Simulation summary

MoWSi₄ [Cmmm, No. 65], (100) surface, 9.0 Å slab; PBEsol; calculated energy band gap 0.00 eV
Fe₄CoPtNi₂ [P4/mmm, No. 123], Zn-on-Ni substitution (next to 8 Fe and 4 Pt), site fraction 1/8; r2SCAN; DOS within ~0.4 eV of EF 0.697 states/eV per atom; spin polarisation of the electronic states near the Fermi level -61.08 %; total magnetization of the cell 57.78 Bohr magnetons; largest on-site spin moment 2.955 Bohr magnetons
TiSiO4 [I41md]; r2SCAN; calculated energy band gap 2.06 eV
Ge₆SiC [P3m1, No. 156], (11-20) surface, 3.8 Å slab; PBEsol; average nearest-neighbour interatomic distance 2.186 Å; slab thickness between the outermost nuclei 2.748 Å; shortest interatomic distance 1.879 Å
Au₃Cu, film, in (111) orientation,, approx. thickness 9 Å, Ni instead of the outermost Au; optB86b-vdW (remark: doubtful); DOS within ~0.2 eV of EF 1.172 states/eV per atom
InGaS2 [R3m], sheet, 3 layers; HSE06@PBE; calculated Eg^dir 1.933 eV
TiFeB2 [Pmn21], (100) surface, 4.5 Å film; r2SCAN (remark: not the ground state; doubtful: it includes the strain energy of another functional's geometry); surface energy γ 3.23 J/m²
pyrite PdSe₂, (100) surface, 6.2 Å slab; PBE; DOS within ~0.2 eV of EF 0.241 states/eV per atom
Sn₂S₃Se [P2₁/m, No. 11]; SevenNet-0+D3(BJ) (machine-learned potential); volume 23.4 Å3/atom
body-centered cubic K, (111) surface, 16.6 Å slab; r2SCAN (remark: doubtful: it includes the strain energy of another functional's geometry); surface energy γ 0.16 J/m²; vs expt.: K (Im-3m): mean surface energy = 0.12 J/m²
W₂CSi [P-6m2, No. 187]; SevenNet-0 (machine-learned potential); volume 12.8 Å3/atom
NaAgSc2Te3Se [P4/mmm]; PBEsol (remark: doubtful: the cell and its end members may not have kept one structure); ΔH_mix relative to NaAgSc₂Te₄ (P4/mmm) and NaAgSc₂Se₄ (P4/mmm) 13.87 meV/atom